Within r2SCAN+rVV10, monoclinic (P21/c) HfO2 with Si on 3.12% of the cation sites (stress-free, one quasi-random Hf31SiO64 cell) is found to have a mean static permittivity (at fixed strain) of 17.3, a lowest principal static permittivity (at fixed strain) of 14.5, a middle principal static permittivity (at fixed strain) of 17.6 and a highest principal static permittivity (at fixed strain) of 19.6. Ir_5 cluster supported on a MoS2 monolayer (energetically preferred 3D or upright adsorption geometry) was studied in r2SCAN+rVV10, where its shortest Ir-Ir distance within the cluster equals 2.40 Å, its shortest distance to a surface S atom equals 2.18 Å, its net Bader charge on the cluster equals 0.45 e, its net Hirshfeld spin moment on the cluster equals 0.6 μB and its adhesion energy against the free cluster frozen in this shape (positive if bound) equals 6.81 eV. Within r2SCAN ΔSCF on r2SCAN+rVV10 geometries, a C atom (bonded to 2 H, O and C) of intact adsorbed BuOH on dried a-SiO2 slab with a free OH coverage of 1.4 nm⁻² and strained Si exposed at the surface (areal coverage of 0.69 per square nanometer) (remark: not checked against measurements; one small patch, and a learned potential made the glass; the surface is metastable, as it has a lower form) is found to have a core-level C 1s binding-energy shift (relative to C bonded to 2 H, O and C in gaseous BuOH) of 1.13 eV, an initial-state part of the C 1s shift (relative to C bonded to 2 H, O and C in gaseous BuOH) of 1.94 eV and a final-state (screening) part of the C 1s shift (relative to C bonded to 2 H, O and C in gaseous BuOH) of -0.81 eV. Within r²SCAN, a Zn atom (with a share of the trapped electrons; neighbours O at 1.94, 2.11 and 2.11 Å; nearest metal Ga at 2.46 Å; 4.82 Å from the defect) at interstitial H (charge -1; as a hydroxyl; nearest metals In at 2.3 Å, In at 2.5 Å, Zn at 2.5 Å, In at 2.6 Å and In at 2.8 Å) in amorphous In-Ga-Zn-O (In:Ga:Zn = 4:2:3) (remark: a learned potential made the glass; metals trap two of the electrons, and in HSE06 such forms are almost never as stable as charge +1) is found to have a gain of s electrons in the atom's sphere (relative to the same atom without the defect) of 0.07. Within detailed balance with unit sticking on rev-vdW-DF2, C6H6 adsorbed on the Mo/N-terminated (001) surface of β-Mo2N (remark: this method missed its lab check on binding energies) is found to have a log10 of the desorption rate constant in s⁻¹ (200 °C) of -10.1, a log10 of the desorption rate constant in s⁻¹ (300 °C) of -5.3 and a log10 of the desorption rate constant in s⁻¹ (400 °C) of -2.1. A substitutional Ni impurity in fcc copper was studied in r²SCAN (remark: the same calculation in PBEsol missed its lab check), where its relaxation volume equals -1.3 Å³, its slope of the formation energy with tensile biaxial strain in the (111) plane equals 17 meV/% and its slope of the formation energy with tensile strain under uniaxial stress along [100] equals 2 meV/%. A Ga atom (neighbours O at 1.85, 1.85, 1.88 and 1.89 Å; nearest metal Ga at 2.74 Å; 5.07 Å from the defect) at an O vacancy (charge +1; the missing O was bonded to 1 In, 1 Ga and 2 Zn; nearest metals In at 1.8 Å, Zn at 2.4 Å, Zn at 2.4 Å, Ga at 2.7 Å and Zn at 3.4 Å) in amorphous In-Ga-Zn-O (In:Ga:Zn = 1:1:2) was studied in HSE06 on r2SCAN geometries (remark: a learned potential made the glass; this form is never the stable one in HSE06), where its net s spin on the atom (in its PAW sphere) equals 0.003 electrons, its net p spin on the atom (in its PAW sphere) equals 0.004 electrons and its net d spin on the atom (in its PAW sphere) equals 0.001 electrons. A Si atom (bonded to 3 C and Cl) of intact adsorbed SiMe3Cl on Ru(0001)-p(2×2)-O (θ = 1/4, hcp sites) (areal coverage of 0.99 per square nanometer) was studied in r2SCAN ΔSCF on r2SCAN+rVV10 geometries (remark: not checked against measurements; at best metastable, as a reacted form is lower), where its core-level Si 2p3/2 binding-energy shift (relative to Si bonded to 3 C and Cl in gaseous SiMe3Cl, after adding the adsorbate-free surface's work function) equals -0.49 eV, its initial-state part of the Si 2p3/2 shift (relative to Si bonded to 3 C and Cl in gaseous SiMe3Cl, after adding the adsorbate-free surface's work function) equals 1.28 eV and its final-state (screening) part of the Si 2p3/2 shift (relative to Si bonded to 3 C and Cl in gaseous SiMe3Cl, after adding the adsorbate-free surface's work function) equals -1.77 eV. a parallel bilayer of H-MoTe2 in AbA AbA stacking (+2% equibiaxial strain, bottom-up stacking notation, uppercase anions) was studied in LDA (remark: not checked against measurements), where its energy relative to AbA BcB stacking equals 100.52 meV per unit cell and its interlayer spacing between the facing atomic planes equals 4.190 Å. gaseous AlMe2(CF3) (name: dimethyl(trifluoromethyl)aluminium) was studied in ωB97M-V without VV10//ωB97X-D3(BJ), where its dipole moment equals 3.31 D. Within ωB97M-V/SMD//B3LYP-D4 with 12 explicit outer waters, the aqueous equilibrium [Ce(H2O)8]³⁺ + H2O ⇌ [Ce(OH)(H2O)8]²⁺ + H⁺ (remark: this method missed its lab check; the method's mean absolute error on like measurements is 1.6 log units) is found to have a pKa at 25 °C of 9.0 and a standard Gibbs energy of reaction at 25 °C of 51.2 kJ/mol. Within r2SCAN+rVV10, the reaction H* + H* → H2(g) (recombinative desorption) at neighbouring atoms of two dimers in one row (Ge-H and Ge-H) on otherwise clean Si(001)-2×1, with its top three layers of Ge (2.36 nm² surface cell) (remark: this method missed its lab check on barriers; a state with two lone dangling bonds may have a lower, spin-polarized form) is found to have an activation barrier of 1.86 eV and a reverse barrier (from the adsorbed products) of 0.70 eV. Within PBE0-D3(BJ), the gas-phase reaction BMe2(OiPr) → BHMe2 + Me2CO is found to have a magnitude of the transition state's imaginary frequency of 268 cm-1, a C-H distance in the transition state (breaking bond) of 2.028 Å, a B-O distance in the transition state (breaking bond) of 1.833 Å and a B-H distance in the transition state (forming bond) of 1.238 Å. Within r2SCAN + T-matrix and Boltzmann transport, Si on the Ga site in wurtzite gallium(III) nitride (P6_3mc) (direction-averaged, q = +1, n_def = 1e20 cm⁻³, carrier-phonon scattering not included) (remark: this method missed its lab check on dopants that give free carriers; the defect's scattering is probably a little low) is found to have a lattice thermal conductivity at 200 K of 260 W/(m K), a lattice thermal conductivity at 400 K of 119 W/(m K) and a lattice thermal conductivity at 600 K of 79.6 W/(m K). Within r²SCAN, a free-standing 0.72 nm thick (010) film of platinum monosilicide (Pnma) (4-atomic-layer-thick film) (remark: this method missed its lab check on elements' work functions) is found to have a work function of 4.94 eV. CH2CCHCCH2* dissociation to CH2CCHCCH* + H* on the NiSi(111) surface exposing both Ni and Si was studied in RPBE//rev-vdW-DF2 (remark: not checked against measurements), where its reaction energy (each species adsorbed separately) equals -0.19 eV. Within ωB97X-D3(BJ), the transition state of the gas-phase oxidative addition Ir(Me-amd)(CO)2 + SiH4 → IrH(Me-amd)(SiH3)(CO)2 (singlet path; Me-amd: N,N'-dimethylacetamidinate) is found to have a Si-H distance (breaking bond) of 1.61 Å, a Si-H Mayer bond order (breaking bond) of 0.71, a Ir-Si distance (forming bond) of 2.73 Å, a Ir-Si Mayer bond order (forming bond) of 0.28, a Ir-H distance (forming bond) of 1.78 Å and a Ir-H Mayer bond order (forming bond) of 0.28. Within HSE06, V_O + N near the interface of a-HfO2 on a-InGaZn4O7 (1.8 Å into the a-InGaZn4O7 from interface 1) (remark: one site in one model) is found to have a net spin moment (charge state +4) of 1 μB, a length of the N atom's shortest bond, to O (charge state +4) of 1.302 Å, an intrinsic atomic orbital (IAO) charge of the N atom (charge state +4) of 0.10 e and a largest Hirshfeld spin of one atom, on N (charge state +4) of 0.48 μB. An O atom (neighbours In at 2.13 Å (which has 6 O), In at 2.15 Å (5 O), In at 2.18 Å (6 O), In at 2.43 Å (5 O); 3.04 Å from the defect) at an O vacancy (charge +2; the missing O was bonded to 3 In; nearest metals In at 2.1 Å, In at 2.5 Å, In at 3.3 Å, In at 3.4 Å and In at 3.5 Å) in amorphous In2O3 (1 eV broadening, energy scale calibrated to ZnO's measured peak) was studied in r2SCAN with a full core hole (remark: not checked against measurements; a learned potential made the glass; includes a lasting rearrangement of the glass), where its peak cross-section of the O K-edge absorption (1st of 3 peaks) equals 0.97 Mb, its peak cross-section of the O K-edge absorption (2nd of 3 peaks) equals 0.88 Mb and its peak cross-section of the O K-edge absorption (3rd of 3 peaks) equals 0.35 Mb. Within r2SCAN on r2SCAN+rVV10 geometries, a surface O atom (bonded to H and Hf, and to Ta of the adsorbate; 0.1 Å above the adsorbate-free surface's top heavy atom) beside intact adsorbed Ta(NMe2)5 on hydroxylated m-HfO2(-111) with terminal and bridging OH coverages of 2.3 and 2.3 nm⁻² (areal coverage of 0.76 per square nanometer) (remark: at best metastable, as a reacted form is lower) is found to have a Bader charge of O (ground state) of -1.32 e and a Bader charge of O (with the core hole, counting its charge) of -0.88 e. interstitial H in amorphous In-Ga-Zn oxide (In:Ga:Zn = 2:1:2) (charge -1, with H bonded to In at 1.81 Å, In at 2.00 Å, and 2.43 Å from the nearest O) was studied in r²SCAN (remark: a learned potential made the glass; this method's wavenumbers just missed their lab check), where its highest harmonic wavenumber of H equals 1515 cm-1 and its Bader charge of H equals -0.43 e. Off-center O on Ni's site in NiSi2 (Fm-3m) was studied in RPBE (remark: not checked against measurements; the real crystal may never be dilute in its defects), where its formation energy relative to that of O's most stable site (extreme Ni-rich limit, where a native defect costs no energy) equals 0.39 eV, its formation energy relative to that of O's most stable site (extreme Si-rich limit, where a native defect costs no energy) equals 0.00 eV and its formation energy relative to that of O's most stable site (chemical potentials midway between their two extremes) equals 0.00 eV. the bimolecular gas-phase exchange RuCl2(CO)3 + BH3 → RuHCl(CO)3 + BH2Cl was studied in transition-state theory with Eckart tunneling on PW6B95-D3(BJ)//ωB97X-D3(BJ) (remark: not checked against measurements; in ωB97M-V at 300 °C it's limited by collisions, so only an upper bound; overstated, as the saddle lies below the reactants), where its log10 of the rate constant in cm³ molecule⁻¹ s⁻¹ (100 °C, high-pressure limit) equals -9.2, its log10 of the rate constant in cm³ molecule⁻¹ s⁻¹ (200 °C, high-pressure limit) equals -9.2, its log10 of the rate constant in cm³ molecule⁻¹ s⁻¹ (300 °C, high-pressure limit) equals -9.1 and its log10 of the rate constant in cm³ molecule⁻¹ s⁻¹ (400 °C, high-pressure limit) equals -9.1. An In atom (with a share of the trapped electrons; neighbours O at 2.06, 2.14 and 2.17 Å; nearest metal In at 2.84 Å; 1.57 Å from the defect) at an O vacancy holding one H (charge -1; as H on metal; the missing O was bonded to 2 In and 1 Zn; nearest metals In at 1.6 Å, In at 1.8 Å, Zn at 2.2 Å, Zn at 2.6 Å and In at 3.4 Å) in amorphous InGaZnO4 with a low mass density of 5.24 g cm⁻³ was studied in HSE06 on r2SCAN geometries (remark: such values missed their lab check, which had only other elements; a learned potential made the glass; metals trap two of the electrons, and in HSE06 such forms are almost never as stable as charge +1), where its quadrupole coupling C_Q of ¹¹⁵In equals 315 MHz and its field-gradient asymmetry η equals 0.29.